{"formula": "Si3Ge (P-4m2) with O on 6.25% of the Ge sites (7.5×10²⁰ cm⁻³)", "case": "ordered alloy, periodic array of neutral dopants, at the undoped r2SCAN lattice, site symmetry mm2, no spin-orbit coupling", "xc": "r2SCAN", "remark": "not checked against measurements; the valence band edge is ill-defined", "theoretical mean in-gap impurity-band position ⟨EIB⟩ − E_VBM [eV]": 0.49, "theoretical lower edge of the impurity band (IB) in the bandgap relative to EV [eV]": 0.29, "theoretical E_top − E_VBM for the impurity band in the gap [eV]": 0.81, "filling factor of the impurity band within the energy gap [%]": 0.0, "projection of the in-gap impurity band onto the O atom [%]": 1, "weight of the in-gap impurity band on the neighbors of O [%]": 42}
{"formula": "Si (Fd-3m) with Se on 1.56% of the Si sites (7.7×10²⁰ cm⁻³)", "case": "periodic array of neutral dopants, at the undoped r2SCAN lattice, no spin-orbit coupling", "xc": "LAK on r2SCAN geometries", "remark": "not checked against measurements; its carriers are neither clearly free nor bound", "theoretical mean in-gap impurity-band position ⟨EIB⟩ − E_VBM [eV]": 1.09, "theoretical lower edge of the impurity band (IB) in the bandgap relative to EV [eV]": 0.67, "theoretical E_top − E_VBM for the impurity band in the gap [eV]": 1.26, "filling factor of the impurity band within the energy gap [%]": 93, "projection of the in-gap impurity band onto the Se atom [%]": 14, "weight of the in-gap impurity band on the neighbors of Se [%]": 38}
{"formula": "diamond-cubic Si (Fd-3m) with 3.12% of its atoms replaced by O (1.5×10²¹ cm⁻³)", "case": "ordered neutral dopants, lattice constants fixed at pristine r2SCAN values, dopant site symmetry mm2, SOC neglected", "xc": "r2SCAN", "remark": "not checked against measurements; the host is distorted throughout the cell", "theoretical mean in-gap impurity-band position ⟨EIB⟩ − E_VBM [eV]": 0.80, "theoretical lower edge of the impurity band (IB) in the bandgap relative to EV [eV]": 0.57, "theoretical E_top − E_VBM for the impurity band in the gap [eV]": 1.18, "filling factor of the impurity band within the energy gap [%]": 0.0, "projection of the in-gap impurity band onto the O atom [%]": 2, "weight of the in-gap impurity band on the neighbors of O [%]": 46}
{"formula": "P-substituted In2O3 (Ia-3, 6.25% of the In sublattice, dopant concentration 1.9×10²¹ cm⁻³)", "case": "neutral dopants periodically arranged on sites of symmetry 2 with 6-fold oxygen coordination, undoped lattice constants from r2SCAN, SOC omitted", "xc": "TASK on r2SCAN geometries", "remark": "not checked against measurements; the host is distorted throughout the cell; the valence band edge is ill-defined", "theoretical mean in-gap impurity-band position ⟨EIB⟩ − E_VBM [eV]": 0.24, "theoretical lower edge of the impurity band (IB) in the bandgap relative to EV [eV]": 0.12, "theoretical E_top − E_VBM for the impurity band in the gap [eV]": 0.37, "filling factor of the impurity band within the energy gap [%]": 100, "projection of the in-gap impurity band onto the P atom [%]": 0.0, "weight of the in-gap impurity band on the neighbors of P [%]": 67}
{"formula": "Ta-doped MgZnO2 (Pmc2₁), 6.25% Ta_Zn, 1.3×10²¹ cm⁻³", "case": "ordered alloy, charge-neutral dopants repeated periodically, cell at the pristine-host r2SCAN lattice, dopant site symmetry m (Cs), spin-orbit omitted", "xc": "r2SCAN", "remark": "not checked against measurements; another form is close in energy, and other methods may prefer it; its carriers are neither clearly free nor bound", "theoretical mean in-gap impurity-band position ⟨EIB⟩ − E_VBM [eV]": 2.47, "theoretical lower edge of the impurity band (IB) in the bandgap relative to EV [eV]": 2.10, "theoretical E_top − E_VBM for the impurity band in the gap [eV]": 2.54, "filling factor of the impurity band within the energy gap [%]": 100, "projection of the in-gap impurity band onto the Ta atom [%]": 4, "weight of the in-gap impurity band on the neighbors of Ta [%]": 2}
{"formula": "cubic In2O3 (space group Ia-3) in which B replaces 3.12% of the In atoms (9.5×10²⁰ cm⁻³)", "case": "neutral dopants periodically arranged on sites of symmetry 1 with 6-fold oxygen coordination, undoped lattice constants from r2SCAN, SOC omitted", "xc": "TASK on r2SCAN geometries", "remark": "not checked against measurements; another form is close in energy, and other methods may prefer it", "theoretical mean in-gap impurity-band position ⟨EIB⟩ − E_VBM [eV]": 0.23, "theoretical lower edge of the impurity band (IB) in the bandgap relative to EV [eV]": 0.07, "theoretical E_top − E_VBM for the impurity band in the gap [eV]": 0.38, "filling factor of the impurity band within the energy gap [%]": 100, "projection of the in-gap impurity band onto the B atom [%]": 0.0, "weight of the in-gap impurity band on the neighbors of B [%]": 51}
{"formula": "Hf-doped MgZnO2 (Pmc2₁) with 3.12% of the Zn sites replaced by Hf (6.6×10²⁰ cm⁻³)", "case": "neutral dopants arranged periodically in an ordered alloy, fixed undoped r2SCAN cell, without spin-orbit interaction", "xc": "LAK on r2SCAN geometries", "remark": "not checked against measurements", "theoretical mean in-gap impurity-band position ⟨EIB⟩ − E_VBM [eV]": 3.00, "theoretical lower edge of the impurity band (IB) in the bandgap relative to EV [eV]": 2.63, "theoretical E_top − E_VBM for the impurity band in the gap [eV]": 3.10, "filling factor of the impurity band within the energy gap [%]": 100, "projection of the in-gap impurity band onto the Hf atom [%]": 2, "weight of the in-gap impurity band on the neighbors of Hf [%]": 1}